DFT results

Within PBEsol+D3(BJ), LiCuAlGaSe4 (Aem2) (remark: doubtful) is found to have a hole mass (harmonic mean over directions) of 0.607 m_e.

Nb2Li2Se3S (#156) was studied in PBEsol, where its hole mass (harmonic mean over directions) equals 0.664 m_e, its shear modulus (Hill average) equals 53.82 GPa, its Young's modulus (Hill average) equals 131.1 GPa, its elastic constant C11 equals 172.2 GPa and its elastic constant C12 equals 45.01 GPa.